Computed values

non-crystalline In–Ga–Zn oxide with [In]:[Ga]:[Zn] = 1:4:1, O atom (bonded to 1 In, 1 Ga and 2 Zn at 1.91 to 2.11 Å), defect-free, quenched sample 7 by r2SCAN (remark: such values missed their lab check; a learned potential made the glass) → ¹⁷O C_Q -1.95 MHz, electric field gradient asymmetry parameter 0.65
non-crystalline In–Ga–Zn oxide with [In]:[Ga]:[Zn] = 1:2:1, O atom (bonded to 2 Ga and 2 Zn; 3.97 Å from the defect) at an O vacancy holding two H (charge 0; as two H on metals; the missing O was bonded to 1 In, 1 Ga and 1 Zn; nearest metals Zn at 1.8 Å, Ga at 2.1 Å, In at 2.6 Å, Ga at 3.1 Å and Ga at 3.2 Å) by HSE06 on r²SCAN geometries (remark: such values missed their lab check; a learned potential made the glass) → ¹⁷O C_Q 4.07 MHz